DFT results

Task: estimate the HSE result for In_Hf near the a-HfO2/a-InGaZn4O7 interface (z = 1.1 Å into a-HfO2 (z = 0 at interface 2), bonding neighbors: 6 O) (remark: one site in one model; a metastable level; not converged with the cell's size; this method missed its lab check; includes rebonding).
Answer: vertical level above valence band of amorphous InGaZn4O7 (charge 0 to -1) 2.70 eV, relaxation energy after the vertical transition (charge 0 to -1) 1.55 eV and mass-weighted displacement ΔQ between the charge states (0/-1) 20.7 amu^½ Å